With HSE06 ΔSCF on r²SCAN+rVV10 geometries, we obtain for a C atom (in C4H10AlO4; bonded to 3 H and Al) of the adsorbed product of the step O-AlMe(OiPr)* + O3 → O-AlMe(OCMe2-OOOH)* (earlier: AlMe2(OiPr) monomer binds at O-H and loses Me as CH4) on α-cristobalite SiO2 (101) with silanol number αOH = 4.9 nm⁻² (single silanols) (at a coverage of 0.61/nm²) (remark: not checked against measurements; the product may have lower forms) a C 1s core-level shift (CLS) referenced to C coordinated by 3 H and Al in the free Al(CH3)2(OiPr) molecule of -0.60 eV.